Calculated properties

## substitutional Mn on the Al site at the Σ5(210)[001] symmetric tilt grain boundary of CsCl-type RuAl, solute coverage 0.84 atoms/nm²
GGA-PBEsol results
remark: not checked against measurements
most-stable-site segregation energy, bulk RuAl same-site reference, negative when bound: 0.00 eV